Calculated properties

Q: What does r2SCAN meta-GGA give for a lithium atom occupying a copper lattice site in monoclinic CoFeCuGe₂ [No. 13] (site fraction 1/6)?
A: The ΔE_sub is -0.4 eV.

Q: What does DFT (PBEsol) give for a substitutional molybdenum atom in body-centered cubic vanadium metal (site fraction 1/32)?
A: The ΔE_sub is -0.3 eV.

Q: What does r2SCAN+rVV10 give for Cr substituting for Cu (site 1 of 2) in Cu3SbS4 [Pmn21] (1 in 12)?
A: The ΔE_sub is 0.0 eV.

Task: estimate the HSE06 hybrid DFT result for a tin atom occupying an antimony lattice site (site 3 of 5) in trigonal Ga₄In₂AsSb₅ [No. 156] (site fraction 1/15) (remark: doubtful: it includes the strain energy of another functional's geometry).
Answer: ΔE_sub 0.8 eV

Task: estimate the r2SCAN meta-GGA result for a lithium atom occupying a titanium lattice site in tetragonal perovskite lead titanium oxide (site fraction 1/6).
Answer: ΔE_sub 8.4 eV

Q: What does MACE-MPA-0 (machine-learned potential) give for a carbon atom occupying an oxygen lattice site (site 2 of 2) in tetragonal Nb₄O₅ [No. 137] (site fraction 1/20)?
A: The ΔE_sub is 4.4 eV.

Q: What does SOGGA11 give for a palladium atom occupying a gold lattice site in rhombohedral Sn₆AuCo [No. 148] (site fraction 1/4) (remark: doubtful: it includes the strain energy of another functional's geometry)?
A: The ΔE_sub is -0.4 eV.

Q: What does HSE06 hybrid DFT give for Pd substituting for Si in Si2N2O [Cmc21] (1 in 24)?
A: The ΔE_sub is 9.7 eV.

Task: estimate the SevenNet-0 (machine-learned potential) result for a bismuth atom occupying a strontium lattice site (6-fold site) in tetragonal strontium oxyorthosilicate [No. 130] (site fraction 1/12).
Answer: ΔE_sub 4.9 eV

Task: estimate the r2SCAN+rVV10 result for a gallium atom occupying a lead lattice site in pyrite-type lead(IV) oxide [No. 205] (site fraction 1/8).
Answer: ΔE_sub -0.2 eV

Task: estimate the r2SCAN+SOC result for a selenium atom occupying a tellurium lattice site in rhombohedral LaBaTe₂ [No. 166] (site fraction 1/14).
Answer: ΔE_sub -0.6 eV

Q: What does MACE-MPA-0 (machine-learned potential) give for a magnesium atom occupying a zinc lattice site in orthorhombic ZnAg₃Sr₂ [No. 69] (site fraction 1/6)?
A: The ΔE_sub is 0.3 eV.